First-principles data

formula & symmetry & system & theory & result \\
\hline
RbRhF6 & R-3m, no. 166 & - & HSEsol & magnetic moment per atom 0.25 μ_B/atom \\
MgCdZn2S4 & P-42m, no. 111 & on the lattice of MgCdZn2Se4 & r²SCAN & mean nearest-neighbour (NN) spacing 2.504 Å; mean distance between the sulfur site and the 4 closest atoms 2.536 Å \\